| formula | space group | system | theory | remark | result |
|---|---|---|---|---|---|
| GeSnN2 | R-3m, No. 166 | at 5 GPa | MACE-MPA-0 (machine-learned potential) | - | volume 13.1 Å³/atom |
| WMoTe4 | P-6m2, No. 187 | -2.25% biaxial (0001) strain at constant perpendicular cell length | DFT (LDA) | - | hole mass (harmonic mean over directions) 0.552 m_e |
| ScSbSTe2 | R3m, No. 160 | - | DFT (LDA) | - | volume 26.1 Å³/atom |
| FeCo4Ni3 | P3m1 | - | PET-OMat-S (machine-learned potential) | without LO-TO splitting | top optical phonon 287 cm-1 |
| potassium aluminum tetrafluoride (KAlF4) | I-4m2, No. 119 | - | DFT (r2SCAN) | - | mean electron mass 0.60 m_e |
| Pb2HfTiO6 | P4/mmm | at 15 GPa | DFT-PBEsol | - | lattice constant a 3.945 Å; lattice constant c 7.810 Å; density 10.06 g/cm³; mean distance to the nearest neighbour 2.090 Å; shortest distance from Pb to its first shell of neighbours 2.716 Å; longest distance from Pb to its first shell of neighbours 2.836 Å |
| GeSiO4 | P21212 | +2.4% biaxial strain in the (100) plane | DFT-PBEsol | - | energy relative to the unstrained cell 15.26 meV/atom; mean in-plane stress, positive in tension 12.07 GPa |
| Sc3Ga2N5 | I4/mmm, No. 139 | +2.4% isotropic strain within the (001) plane | DFT-PBE | - | theoretical smallest direct gap 0.510 eV |
| ZrSnS4 | P-3m1, No. 164 | - | r2SCAN+rVV10 | - | mean electron mass 0.51 m_e |
| Pb2ZnSeTe2 | P3m1 | at 1.5 GPa | DFT (r2SCAN) | - | change in volume -6.475 % |
| Cr3CoO6 | Pc, No. 7 | - | DFT (r2SCAN) | - | largest spin moment on one atom 2.860 μB |
| CaSrO2 | P4/mmm, No. 123 | - | DFT-PBEsol | - | volume 15.4 Å³/atom |